formula; space group; theory; remark; result
C7H5BrClNO2; P1, no. 1; r2SCAN + spin-orbit coupling; -; "spin-splitting energy ΔE (VB) 12 meV; valence-band spin-splitting coefficient α 0.07 eV Å; SOC-induced conduction-band spin splitting 0.00 meV"
Sn2InAgSe6; C2/c, no. 15; r2SCAN+rVV10; -; "avg. Bader vol. (Ag) 20.9 Å3; avg. Bader vol. (In) 21.4 Å3; avg. Bader vol. (Sn) 21.6 Å3; avg. Bader vol. (Se) 33.4 Å3"
Pt2YGe; Cmcm, no. 63; DFT-r2SCAN; metallic, and in good metals electrons carry most of the heat; "K/G 2.58; longitudinal wave speed c_L 4.33 km s⁻¹; shear-wave speed c_s 2.19 km s⁻¹; mean acoustic wave velocity 2.45 km s⁻¹; θ_Debye 278 K; amorphous limit of the lattice thermal conductivity 0.70 W/mK"
RuMg3O6; R-3, no. 148; DFT-r2SCAN; -; "resistivity–mean free path product along the worst axis 52.5 ×10⁻¹⁶ Ω m²; transport spin polarisation 100 %"
Cu6Ag6Sb4SeS12; I-43m, no. 217; DFT-r2SCAN; -; "avg. Bader vol. (Ag) 21.6 Å3; avg. Bader vol. (Cu) 13.5 Å3; avg. Bader vol. (Sb) 24.3 Å3; avg. Bader vol. (Se) 22.5 Å3; avg. Bader vol. (S) 24.0 Å3"
cadmium hydroxybromide; P63mc, no. 186; r2SCAN+rVV10; -; "in-plane (ab) electron effective mass 0.29 m_e; m_e* along c 0.25 m_e"
Ga3Cu2Sc3; Cmcm, no. 63; DFT-r2SCAN; -; "average partial charge on scandium by Bader partitioning 1.55 e; average partial charge on copper by Bader partitioning -0.92 e; average partial charge on gallium by Bader partitioning -0.94 e"
Al6MoNb; P4/mmm, no. 123; DFT-r2SCAN; -; density of states at the Fermi level 0.11 per eV per atom
Cr2Ga3Y3O12; Ia-3d, no. 230; r2SCAN+U; -; E(VB) − E(VB−1) in the spin channel of the valence-band maximum 0.00 eV
ZnAuSc4C2; P-6m2, no. 187; DFT-r2SCAN; -; "volume-normalized absorption cross section of a small nanosphere in water (400–700 nm) 17 μm²/μm³; volume-normalized absorption cross section of a small nanosphere in water (700–1350 nm) 8.1 μm²/μm³"
SnInScCl6; P312, no. 149; r2SCAN+rVV10; -; VB1–VB2 splitting 0.85 eV
C12H17NO3S; P-1, no. 2; r2SCAN+rVV10; -; average volume per atom 9 Å^3/atom